Computed values

β-phase Si3N4(0001) with 6.0 OH and 6.0 NH per square nanometre and H2O adsorbed on it, 0.67 intact molecules per nm² | RPA+rSE@PBEsol//r2SCAN+rVV10 (remark: not checked against measurements; the surface is metastable, as it has a lower form) | adsorption energy, negative when adsorption is favourable -0.56 eV
columnar-ordered Sc-substituted wurtzite GaN (Sc on 41.7% of cation sites, filled columns parallel to the c axis), no applied stress, Ga28Sc20N48 supercell, polarity inversion in 48 f.u. via the lowest-energy unconstrained route found | DFT-LDA (remark: not checked against measurements) | energy barrier for polarization reversal 80.9 meV per formula unit
the gas-phase dissociative electron attachment e⁻ + TaCl5(thf) → TaCl5⁻ + THF, thf: tetrahydrofuran | PBE0-D3(BJ)//ωB97X-D3(BJ) (remark: not checked against measurements) | reaction threshold energy from thermochemistry at 0 K -1.44 eV
aqueous half-reaction [MoOF4(H2O)] + H⁺ + e⁻ ⇌ [MoOF3(HF)(H2O)] | PBE0-D3(BJ)/SMD//B3LYP-D4 with no outer waters (remark: the same calculation in ωB97M-V/SMD missed its lab check; the method's mean absolute error on like measurements is 0.38 V) | standard electrode potential relative to the standard hydrogen electrode (SHE) 0.33 V
Sn-substituted anatase TiO2 (1 Sn on Ti sites per 8 formula units), P-42m film in (001) orientation, strained -2% along both in-plane directions | DFT (PBEsol) (remark: not checked against measurements) | lowest optical phonon frequency ω(Γ) for the 24-atom cell with no LO-TO correction 32 cm-1 | highest Γ-point optical phonon frequency (24-atom cell, without LO-TO splitting) 837 cm-1
missing O atom at the (010) 180° domain wall of ferroelectric orthorhombic HfO2 (space group Pca2₁), opposite tetragonal distortion in the two domains, polar layers in registry, Pbca at the wall, q = +1, defect at (0.25, 0.25, 0.25) in the paraelectric parent cell, 4-fold O site, areal defect density 1/(53 Å²) | r2SCAN on r2SCAN+rVV10 geometries (remark: not checked against measurements; uncorrected for its images' field, which can attract the wall) | E_bind (defect–wall, positive when attractive) -0.003 eV | energy difference between the two domains (absolute value) 0.001 eV
B6O in R-3m | RPBE//rev-vdW-DF2 (remark: not checked against measurements) | ΔG_f at T = 200 °C, p(O2) = 1 bar (harmonic, reference states: α-B, O2 gas) -0.572 eV/atom | ΔG_f at T = 300 °C, p(O2) = 1 bar (harmonic, reference states: α-B, O2 gas) -0.557 eV/atom | ΔG_f at T = 400 °C, p(O2) = 1 bar (harmonic, reference states: α-B, O2 gas) -0.542 eV/atom
asymmetric 33.6° grain boundary (-2 -13 5)/(-3 -3 2) (Σ33) in CsCl-type NiAl | LAK + Landauer transport (remark: the same calculation in r2SCAN missed its lab check on pure metals' clean boundaries) | specific resistance 0.955 fΩ m² | R̄ (incident from (-2 -13 5) grain) 48.4 % | R̄ (incident from (-3 -3 2) grain) 51.1 % | ballistic Landauer conductance per unit area 0.5209 ×10¹⁵ S/m²
Cu2O(100) with 5.6 bridging OH per nm² (a model of copper's native oxide), tetrakis(dimethylamido)molybdenum adsorbed, 1.43 nm² cell, gas at 10 Pa | transition-state theory on rev-vdW-DF2//r2SCAN+rVV10 (remark: not checked against measurements) | log10 of the equilibrium fractional coverage by the intact molecule at 250 °C, ignoring reactions -6.3
zirconium boride (ZrB2) in No. 191, structure type AlB2, shear plane (0001), shear direction [2-1-10], other σ_ij = 0 | r2SCAN meta-GGA (remark: not checked against measurements; approximate; only a few wavevectors were tested) | ideal strength (true stress, limited by phonon instability) 41.4 GPa | γ_eng at first instability 23.5 %
[CHF2Br]⁻ (loose complex) → H⁻ + CF2Br in the gas phase | ωB97M-V//ωB97X-D3(BJ) (remark: not checked against measurements) | dissociation energy at 0 K 4.31 eV
layered hexagonal (held flat) AlN with Cr on 8.33% of the cation sites, stress-free, one quasi-random Al44Cr4N48 cell | HSE06 on r2SCAN+rVV10 geometries (remark: not checked against measurements) | valence-band-edge shift from the wurtzite phase, referenced to the anions -0.36 eV | conduction band minimum relative to that of the wurtzite phase, anion-aligned -0.18 eV